Simulation summary

Crystal	Symmetry	Case	Method	Remark	Result
AgK5O2Se	P4/mmm, tetragonal	uniaxial [001] strain of -1%	PBEsol	-	hole mass (harmonic mean over directions) 1.982 m_e; energy relative to the unstrained cell 0.525 meV/atom; uniaxial stress, positive in tension -0.593 GPa
Ba3V2O8	R-3m	-	PBEsol	doubtful	hole mass (harmonic mean over directions) 2.074 m_e
C10H8N2	P21/c	-	r2SCAN+D3(BJ)	doubtful	hole mass (harmonic mean over directions) 4.016 m_e
C4H3F2N	Pbca, orthorhombic	under 3 GPa	LDA	-	hole mass (harmonic mean over directions) 1.780 m_e
FrKLuAgCl6	F-43m	-	SCAN	-	hole mass (harmonic mean over directions) 0.872 m_e
HgMg4Te5	R3m	-	PBEsol	-	hole mass (harmonic mean over directions) 0.208 m_e
ordered Na2Li2Hf0.5Ti0.5O4	P-1, triclinic	-	PBEsol	doubtful	hole mass (harmonic mean over directions) 1.292 m_e
GaAlS2Se	Cmc2_1, orthorhombic	-1.6% (010) biaxial strain	vdW-DF-cx	-	hole mass (harmonic mean over directions) 1.099 m_e
NbTaZnCa3O9	P3m1, trigonal	-	r2SCAN	doubtful	hole mass (harmonic mean over directions) 0.879 m_e
SrSbO3	C2/m, monoclinic	-	mBJ	doubtful	hole mass (harmonic mean over directions) 0.865 m_e
ordered Ge0.75Si0.25C	P-6m2, hexagonal	uniaxial [11-20] strain of -2%	HLE16	-	hole mass (harmonic mean over directions) 1.035 m_e
V2TiSrO8	C2/m, monoclinic	-	PBEsol	-	hole mass (harmonic mean over directions) 2.145 m_e; energy relative to the P-3m1 structure -9.92 meV/atom